Task: estimate the DFT-LDA result for SrO in the rock-salt structure with Mg occupying 4 of the 16 Sr sites in the cell (one quasi-random cell, stress-free) (remark: not checked against measurements).
Answer: energy relative to 0.75 rock-salt SrO + 0.25 rock-salt MgO 295.6 meV per formula unit